Simulation summary

compound & case & theory & remark & height gained by the chlorine atom after 104.74 fs [angstrom] \\
\hline
a-SiO$_{2}$ with free OH (reconstructed) + 0.7 HCl nm⁻² & recoil ejection of Cl from the surface, Cl atom 0.33 Å below the topmost atom, with 1 Cl-Si bond to the surface, 6.906 eV recoil along the outward surface normal, 1.45 nm² cell, 0 K, single trajectory & r²SCAN molecular dynamics & a learned potential made the glass & 3.52 \\